formula  symmetry  method  result
C₃₀H₂₄Cl₂CuN₄O₂  #2  r2SCAN+rVV10  DOS effective mass md* of the conduction band 6.1 mₑ; conduction-band effective DOS at room temperature 3.8e+20 cm^-3; energy of the next same-spin conduction band above the lowest conduction band 0.00 eV; energy of the opposite-spin conduction band minimum above the CBM 0.02 eV; hole eff. mass 8.5 mₑ; m*_DOS,h 4.0 mₑ
C₁₆H₁₄Cl₂Cu₂N₂O₂  #14  r2SCAN+rVV10  DOS effective mass md* of the conduction band 20 mₑ; conduction-band effective DOS at room temperature 2.3e+21 cm^-3; E_CB2 − E_CB1 0.00 eV; hole eff. mass 8.5 mₑ; in-plane hole effective mass 5.7 mₑ; m*_DOS,h 16 mₑ
F₆HgTh  #225  r²SCAN  DOS effective mass md* of the conduction band 1.1 mₑ; conduction-band effective DOS at room temperature 3.1e+19 cm^-3; E_CB2 − E_CB1 2.08 eV; hole eff. mass 1.2 mₑ; m*_DOS,h 11 mₑ; Nv at room temperature 8.8e+20 cm^-3
AsGePZn  #24  r²SCAN  DOS effective mass md* of the conduction band 0.48 mₑ; conduction-band effective DOS at room temperature 8.3e+18 cm^-3; E_CB2 − E_CB1 0.06 eV; hole eff. mass 0.37 mₑ; m*_DOS,h 0.65 mₑ; Nv at room temperature 1.3e+19 cm^-3
Mg₂O₈Pd₃  #12  r²SCAN  DOS effective mass md* of the conduction band 3.5 mₑ; conduction-band effective DOS at room temperature 1.6e+20 cm^-3; E_CB2 − E_CB1 0.21 eV; hole eff. mass 3.0 mₑ; m*_DOS,h 3.1 mₑ; Nv at room temperature 1.4e+20 cm^-3
B₂F₈Sr  #164  r2SCAN+rVV10  DOS effective mass md* of the conduction band 0.72 mₑ; conduction-band effective DOS at room temperature 1.5e+19 cm^-3; E_CB2 − E_CB1 1.02 eV; hole eff. mass 10 mₑ; m*_DOS,h 14 mₑ; Nv at room temperature 1.4e+21 cm^-3
InSnVBr6  P312  r2SCAN+U+rVV10  DOS effective mass md* of the conduction band 4.1 mₑ; conduction-band effective DOS at room temperature 2.1e+20 cm^-3; energy of the next same-spin conduction band above the lowest conduction band 2.22 eV; hole eff. mass 1.1 mₑ; m*_DOS,h 1.0 mₑ; Nv at room temperature 2.6e+19 cm^-3
As₂Cl₃Hg₃Tl  #57  r2SCAN+rVV10  DOS effective mass md* of the conduction band 0.55 mₑ; conduction-band effective DOS at room temperature 1e+19 cm^-3; E_CB2 − E_CB1 0.69 eV; hole eff. mass 0.40 mₑ; m*_DOS,h 0.48 mₑ; Nv at room temperature 8.3e+18 cm^-3
AsBr₂NZn₄  #82  r²SCAN  DOS effective mass md* of the conduction band 0.17 mₑ; conduction-band effective DOS at room temperature 1.8e+18 cm^-3; E_CB2 − E_CB1 1.51 eV; hole eff. mass 0.89 mₑ; m*_DOS,h 3.9 mₑ; Nv at room temperature 2e+20 cm^-3
GaK₂LiSb₂  #72  r2SCAN+rVV10  DOS effective mass md* of the conduction band 1.1 mₑ; conduction-band effective DOS at room temperature 2.7e+19 cm^-3; E_CB2 − E_CB1 1.30 eV; hole eff. mass 0.69 mₑ; m*_DOS,h 1.6 mₑ; Nv at room temperature 5.1e+19 cm^-3
AgErRaTe₃  #63  r2SCAN+rVV10  DOS effective mass md* of the conduction band 0.58 mₑ; conduction-band effective DOS at room temperature 1.1e+19 cm^-3; E_CB2 − E_CB1 0.29 eV; hole eff. mass 0.44 mₑ; m*_DOS,h 0.49 mₑ; Nv at room temperature 8.5e+18 cm^-3
Fe₂MgO₆Sb  #1  r2SCAN+U  DOS effective mass md* of the conduction band 13 mₑ; conduction-band effective DOS at room temperature 1.1e+21 cm^-3; energy of the next same-spin conduction band above the lowest conduction band 0.06 eV; energy of the opposite-spin conduction band minimum above the CBM 0.61 eV; hole eff. mass 18 mₑ; m*_DOS,h 13 mₑ
Pm₂Rb₃Te₆Tm  #12  r2SCAN+rVV10  DOS effective mass md* of the conduction band 1.3 mₑ; conduction-band effective DOS at room temperature 3.9e+19 cm^-3; E_CB2 − E_CB1 0.19 eV; hole eff. mass 0.54 mₑ; m*_DOS,h 1.0 mₑ; Nv at room temperature 2.6e+19 cm^-3
K₂PaS₆U  #123  r2SCAN+rVV10  DOS effective mass md* of the conduction band 6.3 mₑ; conduction-band effective DOS at room temperature 3.9e+20 cm^-3; energy of the next same-spin conduction band above the lowest conduction band 0.00 eV; hole eff. mass 0.62 mₑ; m*_DOS,h 2.4 mₑ; Nv at room temperature 9.5e+19 cm^-3
Al₂CrLa₃O₉  #164  r2SCAN+U  DOS effective mass md* of the conduction band 0.94 mₑ; conduction-band effective DOS at room temperature 2.3e+19 cm^-3; energy of the next same-spin conduction band above the lowest conduction band 0.00 eV; hole eff. mass 5.9 mₑ; m*_DOS,h 11 mₑ; Nv at room temperature 9.4e+20 cm^-3
CaFMgMnO₄  #15  r2SCAN+U  DOS effective mass md* of the conduction band 3.2 mₑ; conduction-band effective DOS at room temperature 1.5e+20 cm^-3; energy of the next same-spin conduction band above the lowest conduction band 0.25 eV; hole eff. mass 5.3 mₑ; m*_DOS,h 5.2 mₑ; Nv at room temperature 3e+20 cm^-3
I₂SiTb₂  #164  r2SCAN+rVV10  DOS effective mass md* of the conduction band 1.0 mₑ; conduction-band effective DOS at room temperature 2.6e+19 cm^-3; E_CB2 − E_CB1 2.69 eV; hole eff. mass 0.90 mₑ; m*_DOS,h 1.8 mₑ; Nv at room temperature 6.3e+19 cm^-3
Br₂IRb  #194  r2SCAN+rVV10  DOS effective mass md* of the conduction band 1.1 mₑ; conduction-band effective DOS at room temperature 3e+19 cm^-3; E_CB2 − E_CB1 0.38 eV; hole eff. mass 3.0 mₑ; m*_DOS,h 5.4 mₑ; Nv at room temperature 3.1e+20 cm^-3
C₁₄H₁₉BF₂O₃  #2  r2SCAN+rVV10  DOS effective mass md* of the conduction band 12 mₑ; conduction-band effective DOS at room temperature 1.1e+21 cm^-3; E_CB2 − E_CB1 0.02 eV; hole eff. mass 11 mₑ; m*_DOS,h 9.2 mₑ; Nv at room temperature 7e+20 cm^-3
C₁₂H₈O₄  #15  r2SCAN+rVV10  DOS effective mass md* of the conduction band 4.0 mₑ; conduction-band effective DOS at room temperature 2e+20 cm^-3; E_CB2 − E_CB1 0.03 eV; hole eff. mass 1.5 mₑ; m*_DOS,h 2.7 mₑ; Nv at room temperature 1.1e+20 cm^-3
Ba₃Mo₂O₉Y  #12  r2SCAN+U  DOS effective mass md* of the conduction band 5.2 mₑ; conduction-band effective DOS at room temperature 3e+20 cm^-3; energy of the next same-spin conduction band above the lowest conduction band 0.00 eV; hole eff. mass 10 mₑ; m*_DOS,h 7.7 mₑ; Nv at room temperature 5.3e+20 cm^-3
Pr2ZrSe5  Pnma  r²SCAN  DOS effective mass md* of the conduction band 0.65 mₑ; conduction-band effective DOS at room temperature 1.3e+19 cm^-3; E_CB2 − E_CB1 0.36 eV; hole eff. mass 0.54 mₑ; m*_DOS,h 0.53 mₑ; Nv at room temperature 9.7e+18 cm^-3
Ba₂In₂O₁₀SSi₃  #29  r²SCAN  DOS effective mass md* of the conduction band 0.46 mₑ; conduction-band effective DOS at room temperature 7.8e+18 cm^-3; E_CB2 − E_CB1 0.12 eV; hole eff. mass 23 mₑ; m*_DOS,h 14 mₑ; Nv at room temperature 1.3e+21 cm^-3
KHgCrCl6  P-31c  r2SCAN+U+rVV10  DOS effective mass md* of the conduction band 18 mₑ; conduction-band effective DOS at room temperature 1.9e+21 cm^-3; energy of the next same-spin conduction band above the lowest conduction band 0.00 eV; hole eff. mass 23 mₑ; m*_DOS,h 15 mₑ; Nv at room temperature 1.5e+21 cm^-3